Computed values

## Pt₂LaGeSi (space group Pmm2)
GGA-PBEsol results
mean density of states in a window of roughly ±0.2 eV centred on EF: 0.532 states/eV per atom

## cubic rubidium hexaiodotellurate
GGA-PBEsol results
calculated direct band gap: 1.481 eV

## AlMo₄Se₈ (space group R3m)
GGA-PBE results
density ρ: 6.368 g cm⁻³
nearest-neighbor distance averaged over all atoms: 2.455 Å
unit-cell edge length a: 7.315 Å
lattice parameter c: 17.60 Å
shortest distance between molybdenum and a neighbouring atom: 2.469 Å

## W3Ti2Al4 (space group C222)
EAM (force field) results
remark: without LO-TO splitting
highest phonon wavenumber at q = 0 (without LO–TO splitting): 333 cm⁻¹